Calculated properties

baddeleyite-type HfO2, H(i)–O(i) pair, charge 0, spin 1/2, about C1 symmetry, nucleus: Hf with 7 O at 2.04 to 2.24 Å, 4.32 Å from the atom with the most spin
functional: PBEsol on HSE06 geometries
remark: this charge is never the stable one; the isotropic part lacks core polarization
isotropic component of the ¹⁷⁷Hf hyperfine tensor: 8.14 MHz
dipolar ¹⁷⁷Hf hyperfine coupling constant T (A∥ = a_iso + 2T): 1.54 MHz

HfZrO4 (Pc), La on Zr's site, polar orthorhombic phase, Hf and Zr in alternate (001) planes, charge +1, spin 1, about C1 symmetry, nucleus: Hf with 7 O at 2.02 to 2.31 Å, 5.14 Å from the atom with the most spin
functional: r2SCAN on HSE06 geometries
remark: a lower, rearranged state exists; the defect's images may have set the spin's place; the isotropic part lacks core polarization
isotropic component of the ¹⁷⁷Hf hyperfine tensor: -10.9 MHz
dipolar ¹⁷⁷Hf hyperfine coupling constant T (A∥ = a_iso + 2T): -0.49 MHz